1. Ti₂CN (R3̄m, No. 166), (112̄0) surface plane, 6.1 Å slab: PET-OMAD-S (machine-learned potential) surface formation energy 3.5 J/m2
2. InAlPAs (R3m), (11-20) surface, 8.1 Å film: RPBE (remark: doubtful: it includes the strain energy of another functional's geometry) surface formation energy 0.4 J/m2
3. ordered InAs₀.₅Sb₀.₅ (R3̄m, No. 166), (112̄0) surface plane, 8.3 Å slab: MACE-MPA-0 (machine-learned potential) surface formation energy 0.3 J/m2
4. behierite (BTaO₄), (110) surface plane, 4.4 Å slab: SevenNet-0 (machine-learned potential) surface formation energy 1.3 J/m2